Calculated properties

- amorphous 1:3:6 indium-gallium-zinc oxide, Zn atom (neighbours O at 1.92, 1.96, 2.05 and 2.13 Å; nearest metal Zn at 2.59 Å; 3.98 Å from the defect) at interstitial H (charge +1; as a hydroxyl; nearest metals Zn at 2.3 Å, Zn at 2.4 Å, Ga at 2.5 Å, Zn at 2.6 Å and Ga at 2.7 Å): r2SCAN (remark: not checked against measurements; a learned potential made the glass; without the cell's charged background, about 0.2 eV higher per unit of positive charge; with the core hole its sign may differ) Zn 1s binding energy shift in the initial-state approximation, relative to the Zn mean in the pristine film 0.40 eV, Zn 1s binding energy shift in the initial-state approximation, relative to the same atom without the defect 0.50 eV
- indium zinc oxide (amorphous, 1 In per 5 Zn), Zn atom (bonded to 4 O and 1 H; to 4 O without the defect; 1.89 Å from the defect) at an O vacancy with one H 3.5 Å away (charge -1; as H on metal; the missing O was bonded to 1 In and 3 Zn; the metals nearest to the vacant site are In at 1.6 Å, Zn at 1.9 Å, Zn at 2.6 Å, Zn at 2.6 Å and Zn at 3.0 Å): r2SCAN (remark: not checked against measurements; a learned potential made the glass; metals trap two of the electrons, and in HSE06 such forms are almost never as stable as charge +1; includes a lasting rearrangement of the glass; without the cell's charged background, about 0.2 eV higher per unit of positive charge; with the core hole its sign may differ) Zn 1s binding energy shift in the initial-state approximation, relative to the Zn mean in the pristine film 0.16 eV, Zn 1s binding energy shift in the initial-state approximation, relative to the same atom without the defect 0.04 eV
- amorphous In-Ga-Zn oxide (In:Ga:Zn = 1:1:4), Zn atom (bonded to 4 O; to 5 O without the defect; 2.45 Å from the defect) at an O vacancy with one H 4.2 Å away (charge -1; as H on metal; the missing O was bonded to 1 In and 3 Zn; the metals nearest to the vacant site are Ga at 1.5 Å, In at 1.8 Å, Zn at 2.5 Å, Zn at 2.6 Å and Zn at 3.3 Å): r2SCAN (remark: not checked against measurements; a learned potential made the glass; metals trap two of the electrons, and in HSE06 such forms are almost never as stable as charge +1; without the cell's charged background, about 0.2 eV higher per unit of positive charge; with the core hole its sign may differ) Zn 1s binding energy shift in the initial-state approximation, relative to the Zn mean in the pristine film 0.07 eV, Zn 1s binding energy shift in the initial-state approximation, relative to the same atom without the defect 0.36 eV
- gallium zinc oxide (amorphous, 1 Ga per 5 Zn), Zn atom (neighbours O at 1.79, 1.82 and 2.11 Å; nearest metal Zn at 3.02 Å; 2.32 Å from the defect) at an O vacancy (charge +2; the missing O was bonded to 5 Zn; nearest metals Zn at 2.3 Å, Zn at 2.3 Å, Zn at 2.4 Å, Zn at 2.6 Å and Zn at 2.7 Å): r2SCAN (remark: not checked against measurements; a learned potential made the glass; includes a lasting rearrangement of the glass; without the cell's charged background, about 0.2 eV higher per unit of positive charge; with the core hole its sign may differ) Zn 1s binding energy shift in the initial-state approximation, relative to the Zn mean in the pristine film 1.33 eV, Zn 1s binding energy shift in the initial-state approximation, relative to the same atom without the defect 1.15 eV
- amorphous 2:1:3 indium-gallium-zinc oxide, Zn atom (bonded to 4 O; 2.51 Å from the defect) at an O vacancy holding two H (charge +2; as one H on metal and a hydroxyl; the missing O was bonded to 2 In and 2 Zn; nearest metals In at 2.1 Å, In at 2.2 Å, Zn at 2.6 Å, Zn at 3.1 Å and Zn at 3.2 Å): r2SCAN (remark: not checked against measurements; a learned potential made the glass; without the cell's charged background, about 0.2 eV higher per unit of positive charge; with the core hole its sign may differ) Zn 1s binding energy shift in the initial-state approximation, relative to the Zn mean in the pristine film 0.24 eV, Zn 1s binding energy shift in the initial-state approximation, relative to the same atom without the defect 0.04 eV
- gallium zinc oxide (amorphous, 1 Ga per 2 Zn), Zn atom (bonded to 5 O; 3.35 Å from the defect) at interstitial H (charge -1; as H on metal; nearest metals Zn at 1.6 Å, Zn at 2.0 Å, Zn at 2.4 Å, Ga at 2.5 Å and Ga at 2.9 Å): r2SCAN (remark: not checked against measurements; a learned potential made the glass; usually not the lowest form at this charge; includes a lasting rearrangement of the glass; without the cell's charged background, about 0.2 eV higher per unit of positive charge; with the core hole its sign may differ) Zn 1s binding energy shift in the initial-state approximation, relative to the Zn mean in the pristine film -0.12 eV, Zn 1s binding energy shift in the initial-state approximation, relative to the same atom without the defect -0.05 eV
- amorphous In-Ga-Zn oxide (In:Ga:Zn = 2:1:2), Zn atom (bonded to 4 O; 2.69 Å from the defect) at interstitial H (charge -1; as a hydroxyl; nearest metals Zn at 2.4 Å, In at 2.5 Å, Zn at 2.7 Å, In at 2.9 Å and In at 3.0 Å): r2SCAN (remark: not checked against measurements; a learned potential made the glass; it may ionize in a larger cell; metals trap two of the electrons, and in HSE06 such forms are almost never as stable as charge +1; without the cell's charged background, about 0.2 eV higher per unit of positive charge; with the core hole its sign may differ) Zn 1s binding energy shift in the initial-state approximation, relative to the Zn mean in the pristine film 0.42 eV, Zn 1s binding energy shift in the initial-state approximation, relative to the same atom without the defect 0.18 eV
- amorphous 5:1:6 indium-gallium-zinc oxide, Zn atom (bonded to 4 O; 3.60 Å from the defect) at interstitial H (charge +1; as a hydroxyl; nearest metals In at 2.4 Å, Zn at 2.5 Å, In at 2.6 Å, In at 2.7 Å and In at 3.0 Å): r2SCAN (remark: not checked against measurements; a learned potential made the glass; without the cell's charged background, about 0.2 eV higher per unit of positive charge; with the core hole its sign may differ) Zn 1s binding energy shift in the initial-state approximation, relative to the Zn mean in the pristine film 0.15 eV, Zn 1s binding energy shift in the initial-state approximation, relative to the same atom without the defect 0.01 eV
- gallium zinc oxide (amorphous, 2 Ga per 1 Zn), Zn atom (bonded to 4 O; 3.57 Å from the defect) at interstitial H (charge +1; as a hydroxyl; nearest metals Ga at 2.4 Å, Zn at 2.4 Å, Ga at 2.6 Å, Ga at 3.1 Å and Ga at 3.3 Å): r2SCAN (remark: not checked against measurements; a learned potential made the glass; without the cell's charged background, about 0.2 eV higher per unit of positive charge; with the core hole its sign may differ) Zn 1s binding energy shift in the initial-state approximation, relative to the Zn mean in the pristine film -0.01 eV, Zn 1s binding energy shift in the initial-state approximation, relative to the same atom without the defect 0.20 eV
- amorphous 1:2:1 indium-gallium-zinc oxide, Zn atom (bonded to 4 O; 3.28 Å from the defect) at interstitial H (charge -1; as H on metal; nearest metals Ga at 1.6 Å, Ga at 2.7 Å, Zn at 2.7 Å, Zn at 3.0 Å and Zn at 3.3 Å): r2SCAN (remark: not checked against measurements; a learned potential made the glass; usually not the lowest form at this charge; without the cell's charged background, about 0.2 eV higher per unit of positive charge; with the core hole its sign may differ) Zn 1s binding energy shift in the initial-state approximation, relative to the Zn mean in the pristine film 0.14 eV, Zn 1s binding energy shift in the initial-state approximation, relative to the same atom without the defect -0.17 eV
- indium zinc oxide (amorphous, 1 In per 2 Zn), Zn atom (bonded to 4 O; 3.43 Å from the defect) at interstitial H (charge +1; as a hydroxyl; nearest metals Zn at 2.2 Å, In at 2.5 Å, In at 2.7 Å, Zn at 2.8 Å and Zn at 2.9 Å): r2SCAN (remark: not checked against measurements; a learned potential made the glass; without the cell's charged background, about 0.2 eV higher per unit of positive charge; with the core hole its sign may differ) Zn 1s binding energy shift in the initial-state approximation, relative to the Zn mean in the pristine film 0.02 eV, Zn 1s binding energy shift in the initial-state approximation, relative to the same atom without the defect -0.02 eV
- indium zinc oxide (amorphous, 1 In per 3 Zn), Zn atom (bonded to 4 O; 2.83 Å from the defect) at interstitial H (charge -1; as a hydroxyl; nearest metals In at 2.4 Å, In at 2.5 Å, Zn at 2.6 Å, Zn at 2.8 Å and In at 3.0 Å): r2SCAN (remark: not checked against measurements; a learned potential made the glass; it may ionize in a larger cell; metals trap two of the electrons, and in HSE06 such forms are almost never as stable as charge +1; without the cell's charged background, about 0.2 eV higher per unit of positive charge; with the core hole its sign may differ) Zn 1s binding energy shift in the initial-state approximation, relative to the Zn mean in the pristine film -0.05 eV, Zn 1s binding energy shift in the initial-state approximation, relative to the same atom without the defect -0.17 eV
- amorphous 2:1:1 indium-gallium-zinc oxide, Zn atom (bonded to 4 O; 2.91 Å from the defect) at interstitial H (charge +1; as a hydroxyl; nearest metals Zn at 2.5 Å, In at 2.6 Å, Zn at 2.7 Å, Ga at 2.9 Å and Zn at 2.9 Å): r2SCAN (remark: not checked against measurements; a learned potential made the glass; includes a lasting rearrangement of the glass; without the cell's charged background, about 0.2 eV higher per unit of positive charge; with the core hole its sign may differ) Zn 1s binding energy shift in the initial-state approximation, relative to the Zn mean in the pristine film 0.14 eV, Zn 1s binding energy shift in the initial-state approximation, relative to the same atom without the defect -0.02 eV
- indium zinc oxide (amorphous, 2 In per 1 Zn), Zn atom (bonded to 4 O; 2.97 Å from the defect) at interstitial H (charge -1; as H on metal; nearest metals In at 1.8 Å, In at 2.1 Å, In at 2.4 Å, Zn at 3.0 Å and Zn at 3.1 Å): r2SCAN (remark: not checked against measurements; a learned potential made the glass; usually not the lowest form at this charge; without the cell's charged background, about 0.2 eV higher per unit of positive charge; with the core hole its sign may differ) Zn 1s binding energy shift in the initial-state approximation, relative to the Zn mean in the pristine film 0.19 eV, Zn 1s binding energy shift in the initial-state approximation, relative to the same atom without the defect 0.01 eV
- amorphous 1:1:2 indium-gallium-zinc oxide, Zn atom (bonded to 4 O; 3.76 Å from the defect) at an O vacancy (charge +2; the missing O was bonded to 1 Ga and 3 Zn; nearest metals Zn at 2.1 Å, Zn at 2.3 Å, Ga at 2.9 Å, Zn at 2.9 Å and Zn at 3.4 Å): r2SCAN (remark: not checked against measurements; a learned potential made the glass; without the cell's charged background, about 0.2 eV higher per unit of positive charge; with the core hole its sign may differ) Zn 1s binding energy shift in the initial-state approximation, relative to the Zn mean in the pristine film -0.34 eV, Zn 1s binding energy shift in the initial-state approximation, relative to the same atom without the defect 0.00 eV
- indium zinc oxide (amorphous, 1 In per 1 Zn), Zn atom (bonded to 4 O; 3.39 Å from the defect) at an O vacancy (charge +2; the missing O was bonded to 4 In; nearest metals In at 2.6 Å, In at 2.7 Å, In at 2.7 Å, In at 2.8 Å and Zn at 3.4 Å): r2SCAN (remark: not checked against measurements; a learned potential made the glass; includes a lasting rearrangement of the glass; without the cell's charged background, about 0.2 eV higher per unit of positive charge; with the core hole its sign may differ) Zn 1s binding energy shift in the initial-state approximation, relative to the Zn mean in the pristine film -0.25 eV, Zn 1s binding energy shift in the initial-state approximation, relative to the same atom without the defect 0.09 eV
- amorphous phase of InGaZnO4 (270 K/ps quench), Zn atom (with a share of the trapped electrons; neighbours O at 1.98, 2.17 and 2.20 Å; nearest metal In at 2.58 Å; 1.57 Å from the defect) at an O vacancy with one H 3.0 Å away (charge -1; as H on metal; the missing O was bonded to 1 In, 1 Ga and 1 Zn; the metals nearest to the vacant site are Zn at 1.6 Å, In at 2.0 Å, Ga at 2.5 Å, Zn at 3.1 Å and Zn at 3.5 Å): r2SCAN (remark: not checked against measurements; a learned potential made the glass; it may ionize in a larger cell; metals trap two of the electrons, and in HSE06 such forms are almost never as stable as charge +1; includes a lasting rearrangement of the glass; without the cell's charged background, about 0.2 eV higher per unit of positive charge; with the core hole its sign may differ) Zn 1s binding energy shift in the initial-state approximation, relative to the Zn mean in the pristine film 0.67 eV, Zn 1s binding energy shift in the initial-state approximation, relative to the same atom without the defect 0.59 eV
- indium zinc oxide (amorphous, 5 In per 1 Zn), Zn atom (bonded to 4 O; 3.68 Å from the defect) at interstitial H (charge -1; as a hydroxyl; nearest metals Zn at 2.5 Å, Zn at 2.7 Å, In at 2.8 Å, In at 2.8 Å and In at 2.9 Å): r2SCAN (remark: not checked against measurements; a learned potential made the glass; it may ionize in a larger cell; metals trap two of the electrons, and in HSE06 such forms are almost never as stable as charge +1; without the cell's charged background, about 0.2 eV higher per unit of positive charge; with the core hole its sign may differ) Zn 1s binding energy shift in the initial-state approximation, relative to the Zn mean in the pristine film 0.13 eV, Zn 1s binding energy shift in the initial-state approximation, relative to the same atom without the defect 0.04 eV
- gallium zinc oxide (amorphous, 5 Ga per 1 Zn), Zn atom (bonded to 4 O; 2.97 Å from the defect) at interstitial H (charge -1; as a hydroxyl; nearest metals Zn at 2.2 Å, Ga at 2.6 Å, Ga at 2.7 Å, Ga at 2.8 Å and Ga at 2.9 Å): r2SCAN (remark: not checked against measurements; a learned potential made the glass; metals trap two of the electrons; includes a lasting rearrangement of the glass; without the cell's charged background, about 0.2 eV higher per unit of positive charge; with the core hole its sign may differ) Zn 1s binding energy shift in the initial-state approximation, relative to the Zn mean in the pristine film -0.14 eV, Zn 1s binding energy shift in the initial-state approximation, relative to the same atom without the defect 0.10 eV
- amorphous In-Ga-Zn oxide (In:Ga:Zn = 1:4:1), Zn atom (bonded to 4 O; 4.00 Å from the defect) at interstitial H (charge -1; as H on metal; nearest metals Ga at 1.6 Å, Ga at 2.1 Å, In at 3.1 Å, Ga at 3.3 Å and Ga at 3.4 Å): r2SCAN (remark: not checked against measurements; a learned potential made the glass; usually not the lowest form at this charge; includes a lasting rearrangement of the glass; without the cell's charged background, about 0.2 eV higher per unit of positive charge; with the core hole its sign may differ) Zn 1s binding energy shift in the initial-state approximation, relative to the Zn mean in the pristine film 0.37 eV, Zn 1s binding energy shift in the initial-state approximation, relative to the same atom without the defect 0.09 eV